First-principles data

SOGGA run on hexagonal TaNi6Ga (P-6m2), neutral nickel vacancy defect (site 1 of 2), calculated in a cell of 24 atoms finished: D(E) averaged from about 0.4 eV below to about 0.4 eV above E_F = 0.638 states/eV per atom
r2SCAN+rVV10 run on trigonal Hf3SSe3Te2 (P3m1), chlorine on the sulfur site, sublattice concentration 1/4 finished: D(E) averaged from about 0.4 eV below to about 0.4 eV above E_F = 0.252 states/eV per atom
r²SCAN run on tetragonal ZrAuGa2 (P4/mmm), cadmium on the gallium site, sublattice concentration 1/16 finished: D(E) averaged from about 0.4 eV below to about 0.4 eV above E_F = 0.373 states/eV per atom
r2SCAN+D3(BJ) run on PtTe (R-3m), Sn substituting for Te, 1 in 14 finished: D(E) averaged from about 0.4 eV below to about 0.4 eV above E_F = 0.428 states/eV per atom
GGA-PBEsol run on rhombohedral Zr3Ag3S8 (R-3m), lithium on the silver site (6-fold site), sublattice concentration 1/6 finished: D(E) averaged from about 0.4 eV below to about 0.4 eV above E_F = 0.218 states/eV per atom
HSE12 run on monoclinic In3N2As (Cm), neutral nitrogen vacancy defect (site 4 of 4), calculated in a cell of 36 atoms finished: D(E) averaged from about 0.4 eV below to about 0.4 eV above E_F = 0.088 states/eV per atom
GGA-PBEsol run on mitrofanovite Pt3Te4, iodine on the tellurium site (site 1 of 2), sublattice concentration 1/16 finished: D(E) averaged from about 0.4 eV below to about 0.4 eV above E_F = 0.345 states/eV per atom
HSE06 run on rhombohedral Sc3MnS6 (R3), zirconium on the scandium site (site 1 of 3), sublattice concentration 1/9 finished: D(E) averaged from about 0.4 eV below to about 0.4 eV above E_F = 0.095 states/eV per atom, spin polarisation near the Fermi level = 97.21 %, net spin magnetization integrated over the cell = 13 μB, largest local spin magnetic moment μ_spin = 4.532 μB